Computed values

| Compound | Symmetry | System | Theory | Remark | E_form [eV] |
|---|---|---|---|---|---|
| In2Al2P3As | Pm | neutral P-on-As antisite, 32-atom cell, from the pure elements | SevenNet-l3i5 (machine-learned potential) | - | -0.18 |
| Cs₂PdI₆ | Fm3̄m | neutral point defect Vac_Cs, 36-atom supercell, elemental reference states | PBEsol | - | 4.05 |
| NiTi₂ | Fm3̄m | neutral point defect Ti_Ni, Ti-rich environment, 24 atoms per supercell | AM05 | doubtful: it includes the strain energy of another functional's geometry | 2.74 |
| InGaSSe | P3m1 | neutral Se vacancy (next to 3 Ga), 32-atom cell, from the pure elements | PET-OMat-S+D3(BJ) (machine-learned potential) | - | 2.91 |
| Sn₂CGe | P4̄m2 | neutral point defect Snᵢ, 32-atom supercell, elemental reference states | PBE+D3(BJ) | doubtful: it includes the strain energy of another functional's geometry | 1.56 |
| ordered In₀.₇₅Al₀.₂₅P | P4̄m2 | neutral point defect P_In (site 1 of 2), 32-atom supercell, elemental reference states | PBE | - | 2.23 |
| ZrVSe4 | Pc | neutral Se vacancy (site 1 of 4), 24-atom cell, from the pure elements | PET-OMat-S (machine-learned potential) | - | 1.31 |
| CaAu₅ | F4̄3m | neutral point defect Oᵢ, Ca-rich environment, 24 atoms per supercell | PBE+D4 | doubtful: it includes the strain energy of another functional's geometry | -0.31 |
| NbTi₃Si₄ | Pmmm | neutral point defect Ti_Nb, 32-atom supercell, +1% in-plane biaxial strain, (001)-oriented in the ordered crystal's frame, pure-element reservoirs | PET-MAD-S 1.6 (machine-learned potential) | - | -0.45 |
| Co | I4/mmm | neutral H interstitial, under +2.4% of biaxial strain in the (001) plane, 27-atom cell, from the pure elements | PBE | - | 0.15 |
| Be2ZnCd3Te6 | P1 | neutral Zn-on-Be antisite (site 2 of 2), 36-atom cell, from the pure elements | MACE-MPA-0 (machine-learned potential) | - | -0.39 |
| CuPt-ordered InGaP2 | R3m | neutral Ga vacancy, 28-atom cell, from the pure elements | SevenNet-l3i5 (machine-learned potential) | - | 2.33 |